Simulation summary

tetragonal Cu5GeZn2 (No. 139); DFT-r2SCAN (remark: metallic, and in good metals electrons carry most of the heat); bulk-to-shear modulus ratio: 3.68; vl: 4.65 km s⁻¹; shear-wave speed cs: 2.08 km s⁻¹; Debye-averaged speed of sound: 2.34 km s⁻¹; TD: 301 K; minimum lattice thermal conductivity: 0.91 W/(m·K)